DFT results

When BaSrZn4AlSn3 in I212121 is calculated with PET-MAD-S 1.6 (machine-learned potential), the V/N is 23.9 A^3/atom.
We ran r²SCAN on Ta substituting for Hf (site 2 of 2) in HfTiN2 in P-3m1 (11.1% Ta) and found that its DOS within ~0.4 eV of E_F is 0.363 states/eV per atom.
We ran HISS on the Mg2NiO3(11-20) surface in P-3m1 (film 7.5 angstroms in thickness) and found that its ionisation energy is 5.51 eV.
When a neutral Y vacancy (site 2 of 4) in Y8C4Bi in C2/m (26-atom cell) is calculated with HSE12s, the DOS within ~0.4 eV of E_F is 0.501 states/eV per atom.